Computed values

At the r²SCAN level, Ru substituting for Al at the Σ5 (310)[001] symmetric tilt grain boundary in RuAl with the CsCl structure (boundary-plane supercell of 0.84 nm² containing one antisite atom) (remark: not checked against measurements) shows an E_seg,min (from a substitutional site in bulk RuAl, negative if bound) of -0.43 eV. At the ωB97M-V//PBE0-D3(BJ) level, the gas-phase reaction B(allyl)Me2 → BMe2 + allyl (remark: not checked against measurements) shows a bond dissociation enthalpy, ΔH_298 of 370.7 kJ mol⁻¹, a reaction free energy at 298 K and 1 bar of 320 kJ mol⁻¹, a reaction free energy at 500 K and 1 bar of 284 kJ mol⁻¹ and a reaction free energy at 700 K and 1 bar of 247 kJ mol⁻¹.